compound & symmetry & system & theory & refractive index at 589 nm with excitons \\
\hline
Y2O2BrI & P4mm, no. 99 & +2.25% shear strain between [110] and [001] & HSE06+BSE & 2.278 \\